compound  space group  system  theory  result
TaNb3Se8  R-3m  -  HSEsol  density of states within about 0.4 eV of the Fermi level 0.446 states/eV per atom
Zr-Sc-Fe-Pd compound ZrScFePd  I4/mmm, No. 139  -  r2SCAN  density of states within about 0.4 eV of the Fermi level 0.680 states/eV per atom; spin polarisation near the Fermi level -9.67 %; highest zone-centre vibration of the computed cell 259.6 cm⁻¹; largest spin moment on one atom 1.780 μB; energy of mixing from Zr2FePd and Sc2FePd in the P4/mmm structure -27.08 meV/atom
Sc5Nb2O12 (scandium niobium oxide)  C2/m, No. 12  -0.5% (100) biaxial strain  r2SCAN  density of states within about 0.4 eV of the Fermi level 0.060 states/eV per atom; energy relative to the unstrained cell 0.477 meV/atom; mean in-plane stress, positive in tension -1.358 GPa
AuInPd  F-43m  -  HSE06  density of states within about 0.4 eV of the Fermi level 0.363 states/eV per atom; highest zone-centre vibration of the computed cell 163.0 cm⁻¹
ScZrN2 (scandium zirconium nitride)  C2/m, No. 12  -  HSE06  density of states within about 0.4 eV of the Fermi level 0.183 states/eV per atom
CaFe2SiP  I4mm  -  r2SCAN  density of states within about 0.4 eV of the Fermi level 0.704 states/eV per atom; highest zone-centre vibration of the computed cell 427.4 cm⁻¹
TaRuN2 (tantalum ruthenium nitride)  P321, No. 150  -  r2SCAN  density of states within about 0.4 eV of the Fermi level 0.504 states/eV per atom
Pb  Fm-3m  -  r2SCAN+rVV10  density of states within about 0.4 eV of the Fermi level 0.470 states/eV per atom